## Na3TmSb2 (space group Ia-3)
DFT (PBEsol) results
energy to lift an f electron into the empty bands, in the Hubbard-I limit: 6.0 eV